Computed values

At the rev-vdW-DF2 level, CO adsorbed on Rh(111) with an O precoverage of 6.0 nm⁻² (supercell area of 1.01 nm²) shows a q_Bader(ads) of -0.04 e, a work-function difference between the surface with and without the adsorbate of 0.04 eV and a highest unscaled harmonic adsorbate frequency ω_max of 2024 cm^-1.
At the r2SCAN+rVV10 level, AlEt3 adsorbed on fluorinated wurtzite ZnO(10-10), with 11.9 F per nm² (adsorbed without dissociation, 0.75/nm²) (remark: the surface is metastable, as it has a lower form; a bond of the surface opens) shows a total Bader charge summed over the adsorbate atoms, net of nuclear charge of 0.42 e and a vacuum-level change caused by the adsorbate of -0.98 eV.
At the rev-vdW-DF2 level, CHOH adsorbed on Ru/Si-terminated CsCl-type RuSi(110) shows a q_Bader(ads) of -0.01 e, a change in work function due to adsorption of one adsorbate per 0.97 nm² of -0.23 eV and a highest unscaled harmonic adsorbate frequency ω_max of 3260 cm^-1.
According to rev-vdW-DF2, Al(CH3CH(CH3)O)I adsorbed on Al-terminated γ-TiAl(110) has a q_Bader(ads) of -0.74 e, a change in work function due to adsorption of one adsorbate per 1.37 nm² of -0.16 eV and a highest unscaled harmonic adsorbate frequency ω_max of 3018 cm^-1.
According to rev-vdW-DF2, SiClCH2CHCH2 adsorbed on Si-terminated CoSi2(111) has a q_Bader(ads) of -0.81 e, a change in work function due to adsorption of one adsorbate per 1.12 nm² of -0.46 eV and a highest unscaled harmonic adsorbate frequency ω_max of 2984 cm^-1.
According to r2SCAN+rVV10, BrF3 adsorbed on hydroxylated α-cristobalite SiO2(101) with 4.9 single Si–OH groups per nm² (adsorbed without dissociation, 0.61/nm²) has a total Bader charge summed over the adsorbate atoms, net of nuclear charge of -0.09 e and a vacuum-level change caused by the adsorbate of 0.12 eV.
According to rev-vdW-DF2, AlCl3* on Al-terminated θ-CuAl2(001) with 8.2 Cl* per nm² already present (supercell area of 1.46 nm²) (remark: the surface itself rearranges; the layer rearranges into a higher form than its reference, and a lower one may exist; an adsorbed state may be short-lived) has a q_Bader(ads) of -1.05 e, a work-function difference between the surface with and without the adsorbate of 0.03 eV and a highest unscaled harmonic adsorbate frequency ω_max of 517 cm^-1.
According to rev-vdW-DF2, CH3CNHCH3(ads) on Ir(111) has a q_Bader(ads) of -0.03 e, a change in work function due to adsorption of one adsorbate per 1.03 nm² of -1.17 eV and a highest unscaled harmonic adsorbate frequency ω_max of 3279 cm^-1.
According to rev-vdW-DF2, Mo(NH)(CO)4 on β-Mo2N(001) with both Mo and N atoms in the terminating layer (remark: some starts fell apart, so it may be short-lived) has a q_Bader(ads) of -2.47 e, a change in work function due to adsorption of one adsorbate per 1.62 nm² of 0.60 eV and a highest unscaled harmonic adsorbate frequency ω_max of 3359 cm^-1.
According to r2SCAN+rVV10, SiMe3(OH) adsorbed on bare W(110) (adsorbed without dissociation, 0.88/nm²) has a total Bader charge summed over the adsorbate atoms, net of nuclear charge of -0.02 e and a ΔΦ_ads of -1.12 eV.
At the rev-vdW-DF2 level, Mo(acac)2* on the Mo(321) surface (acac: acetylacetonate) shows a q_Bader(ads) of -2.41 e, a change in work function due to adsorption of one adsorbate per 1.67 nm² of -0.73 eV and a highest unscaled harmonic adsorbate frequency ω_max of 3071 cm^-1.
According to rev-vdW-DF2, Ru(C2H5)(CO)(ads) on Ru(10-15) has a q_Bader(ads) of -0.46 e, a change in work function due to adsorption of one adsorbate per 1.35 nm² of -0.28 eV and a highest unscaled harmonic adsorbate frequency ω_max of 3014 cm^-1.